First-principles data

With DFT (r2SCAN), we obtain for a Mg dopant on a Mn site (next to 6 Co and 2 Mn) in Mn₄Co₃ (R-3) (1-in-16 replacement) a density of states N(E) averaged over approximately EF ± 0.4 eV of 0.830 states/eV per atom, a spin polarization P close to the Fermi level of 42.90 %, a total magnetic moment per cell of 59.98 Bohr magnetons and a maximum local spin moment of 3.606 Bohr magnetons. With DFT (PBEsol), we obtain for TaRu6Al5 (C2/m) a density of states N(E) averaged over approximately EF ± 0.4 eV of 0.649 states/eV per atom. Calculations on a neutral Ca antisite on the Au site in CaAuZn₂Ge (I4mm) (cell size N_atoms = 25) with WC yield a density of states N(E) averaged over approximately EF ± 0.4 eV of 0.328 states/eV per atom. Calculations on Ba₆PdN (R-3) with r2SCAN+SOC yield a density of states N(E) averaged over approximately EF ± 0.4 eV of 0.933 states/eV per atom.